crystal  symmetry  system  functional  remark  result
ordered Hf0.5Zr0.5O2  Pc  tantalum-silicon pair (Ta_Hf–Si_Hf), polar orthorhombic phase, Hf and Zr in alternate (001) planes, charge 0, spin 1/2, about C1 symmetry, nucleus: Hf with 7 O at 2.03 to 2.29 Å, 3.74 Å from the atom with the most spin  r2SCAN on HSE06 geometries  this charge is never the stable one  net spin on the atom (in its Voronoi cell) 0.008 electrons
HfO2  Pca21  vacancy-silicon pair (Va_O–Si_Hf), charge +1, spin 1/2, on the O site with 4 Hf at a mean 2.18 Å, about C1 symmetry, nucleus: Hf with 6 O at 2.05 to 2.24 Å, 3.37 Å from the atom with the most spin  DD-PBE0 on HSE06 geometries  the electron may be partly the host's own  net spin on the atom (in its Voronoi cell) 0.150 electrons
4H-SiC  -  gold at the silicon position (Au_Si), 4H polytype, charge -1, spin 1, on the hexagonal site of Si, about Cs symmetry, nucleus: C with 3 Si at 1.83 to 1.84 Å and 1 Au at 2.14 Å, 2.14 Å from the atom with the most spin, mean of 2 alike  r2SCAN on HSE06 geometries  the ground state is unsure  net spin on the atom (in its Voronoi cell) 0.333 electrons
alpha-Al2O3  R-3c  copper-calcium pair (Cu_i–Ca_Al), charge +1, spin 1/2, about C1 symmetry, nucleus: Cu with 6 O at 1.86 to 2.03 Å and 2 Al at 2.23 to 2.27 Å, part of the defect and with the most spin  r2SCAN on HSE06 geometries  -  net spin on the atom (in its Voronoi cell) 0.631 electrons
A-type La2O3  -  yttrium-nitrogen pair (Y_La–N_O), charge 0, spin 1/2, on the O site with 6 La at a mean 2.73 Å, about Cs symmetry, nucleus: Y with 6 O at 2.24 to 2.73 Å and 1 N at 2.69 Å, part of the defect, 2.69 Å from the atom with the most spin  r2SCAN on HSE06 geometries  -  net spin on the atom (in its Voronoi cell) -0.003 electrons
diamond cubic Si  Fd-3m  Te on Si's site next to interstitial F, charge 0, spin 1/2, about C3v symmetry, nucleus: Si with 3 Si at 2.34 Å and 1 Te at 2.61 Å, with the most spin, mean of 3 alike  DD-PBE0 on HSE06 geometries  the cell is far too small for this state; sensitive to the k-mesh  net spin on the atom (in its Voronoi cell) 0.060 electrons
zinc blende GaAs  F-43m  hydrogen-gallium pair (H_i–Ga_As), charge 0, spin 1/2, about Cs symmetry, nucleus: As with 4 Ga at 2.44 to 2.47 Å, 3.95 Å from the atom with the most spin, mean of 2 alike  DD-PBE0 on HSE06 geometries  -  net spin on the atom (in its Voronoi cell) 0.037 electrons
wurtzite AlN  P63mc  vacancy-scandium pair (Va_N–Sc_Al), charge -1, spin 1, about Cs symmetry, nucleus: Sc with 3 N at 2.11 to 2.16 Å, part of the defect and with the most spin  r2SCAN on HSE06 geometries  -  net spin on the atom (in its Voronoi cell) 0.659 electrons
3C-GaP  -  hydrogen-magnesium pair (H_i–Mg_Ga), charge -1, spin 1/2, about Cs symmetry, nucleus: Ga with 4 P at 2.34 to 2.37 Å and 1 H at 2.61 Å, 3.88 Å from the atom with the most spin, mean of 2 alike  r2SCAN on HSE06 geometries  this charge is never the stable one  net spin on the atom (in its Voronoi cell) 0.011 electrons
zinc-blende InP  F-43m  Pt on In's site, charge +1, spin 1, about Cs symmetry, nucleus: In with 4 P at 2.55 to 2.60 Å, 4.15 Å from the atom with the most spin, mean of 2 alike  DD-PBE0 on HSE06 geometries  the ground state is unsure  net spin on the atom (in its Voronoi cell) 0.021 electrons
hafnon (HfSiO4)  -  manganese at the hafnium position (Mn_Hf), charge +1, spin 2, about Cs symmetry, nucleus: O with 1 Si at 1.64 Å, 1 Mn at 1.89 Å and 1 Hf at 2.19 Å, 1.89 Å from the atom with the most spin, mean of 2 alike  r2SCAN on HSE06 geometries  the ground state is unsure  net spin on the atom (in its Voronoi cell) -0.023 electrons
rutile TiO2  P42/mnm  mercury at the titanium position (Hg_Ti), charge -1, spin 1/2, about Ci symmetry, nucleus: Hg with 6 O at 2.11 to 2.31 Å, part of the defect and with the most spin  HSE06  this charge is never the stable one  net spin on the atom (in its Voronoi cell) 0.256 electrons; net s spin on the atom (in its PAW sphere) -0.022 electrons; net p spin on the atom (in its PAW sphere) -0.018 electrons; net d spin on the atom (in its PAW sphere) 0.280 electrons